DFT results

PBEsol run on (001) rock-salt hafnium monocarbide surface (#225), slab thickness = 18.4 Å finished: mean nearest-neighbour (NN) spacing = 2.266 Å, z_max − z_min of the slab's atomic positions = 16.13 Å, minimum interatomic distance = 2.201 Å